Calculated properties

orthorhombic BaTeSe (Fmmm, orthorhombic), +1% (010) biaxial strain by DFT-PBEsol -> cell volume per atom 34.7 Å³/atom
rhombohedral TaSi4C5 (R3m, rhombohedral) by PET-OMat-S (machine-learned potential) -> elastic stiffness coefficient c44 77.71 GPa, Hill-averaged Poisson ratio 0.247, polycrystalline P-wave velocity 8.355 km/s, transverse elastic wave velocity in the polycrystal 4.840 km/s, θD from elastic constants 714.0 K